First-principles data

* amorphous SiCN:H dielectric whose H atomic fraction is 21% (represented by Si46N32C26H28), one Kr atom, at one cell's lowest site, centred 2.54 Å from the nearest atom of the undisturbed glass, closest contact Kr to H 2.60 Å, at rest: r²SCAN+rVV10 (remark: the glass is a bond-switching model) Bader charge of Kr 0.00 e, largest displacement of an atom of the glass 0.07 Å, strain energy of the glass 0.01 eV
* borophosphosilicate glass with three B and two P to 14 Si (modelled as Si28B6P4O75), one Kr atom, at one cell's bottleneck, in a ring of 5 Si, 1 B, 1 P and 7 O atoms, centred 2.05 Å from the nearest atom of the undisturbed glass, closest contact Kr to O 2.66 Å, at the transition state: r²SCAN+rVV10 (remark: the glass is a bond-switching model) Bader charge of Kr 0.02 e, largest displacement of an atom of the glass 0.62 Å, strain energy of the glass 0.64 eV
* a-SiO2 with a low mass density, one Kr atom, at one cell's lowest site, centred 3.49 Å from the nearest atom of the undisturbed glass, closest contact Kr to O 3.51 Å, at rest: r²SCAN+rVV10 (remark: the glass is a bond-switching model) Bader charge of Kr 0.01 e, largest displacement of an atom of the glass 0.01 Å, strain energy of the glass 0.00 eV